Calculated properties

thermal ALD of Ir on Ir(211) from Ir(EtCp)(cod), then H2, doses: 10 Pa for 2 s then 100 Pa for 10 s, with 5 s purges, cod: 1,5-cyclooctadiene by a mean-field microkinetic model on r²SCAN+rVV10//rev-vdW-DF2 (worse than guessing on published processes) (remark: this model missed its lab check; every site acts as a step edge in the model; the precursor already loosens a ligand as it lands; the model has no sink for the precursor's carbon, so any that stays limits growth; self-limited growth) -> net Ir growth per cycle at 400 °C 1.3 atoms/nm²
thermal atomic layer deposition of IrSi from sequential IrH(PF₃)₄ and SiH₃CH₃ pulses on the silicon-terminated IrSi(011) surface (lattice parameters b < a < c), doses: 10 Pa for 2 s then 100 Pa for 10 s, with 5 s purges by a mean-field microkinetic model on RPBE//rev-vdW-DF2 (worse than guessing on published processes) (remark: this model missed its lab check; growth from the precursor alone may be false; no growth of IrSi, with solid C favoured; that may be false, as this functional puts deposition too far uphill) -> net Ir growth per cycle at 200 °C 0.00 atoms/nm², net Si growth per cycle at 200 °C 0.00 atoms/nm², net Ir growth per cycle at 300 °C 0.00 atoms/nm², net Si growth per cycle at 300 °C 0.00 atoms/nm²